Calculated properties

the dicalcium silicate (011) surface (P2₁/c) (terminated by CaO over Ca, from the bulk band edges) was studied in HSE06, where its ionization potential (IP) equals 6.36 eV.